Calculated properties

r2SCAN-D4/SMD//B3LYP-D4 gives HF-assisted hydrolysis of the Si–O bond in the SiO$_2$ cluster model Si(OH)$_2$F-OSi(OH)$_3$ in aqueous solution (3 further explicit waters, etchant at 1 mol/L, associative path) (remark: this method missed its lab check; the change with temperature is unreliable) a log10 of the per-bond transition state theory rate in s⁻¹ at 80 °C in 1 M etchant of 1.3.